First-principles data

crystal, system, method, remark, "2D normal stress along the armchair axis (tension positive, compression negative) [N/m]", in-plane 2D stress along zigzag (negative if compressive) [N/m]
monolayer GeS in the SnS structure, "at +2% strain along the zigzag axis with the other axis held, relaxed from a polar start", DFT-PBEsol, not checked against measurements, 0.51, 1.04
monolayer SnTe in the SnS structure, "at +2% strain along the armchair axis with the other axis held, relaxed from a polar start", DFT-PBEsol, not checked against measurements, 0.77, 0.45
single-layer SnS with the SnS structure, "at +4% biaxial strain, relaxed from a polar start", DFT-r2SCAN, not checked against measurements, 0.93, 1.84
an SnS-type monolayer of SnSe, "at -2% strain along the zigzag axis with the other axis held, relaxed from a polar start", DFT-r2SCAN, not checked against measurements, -0.39, -0.82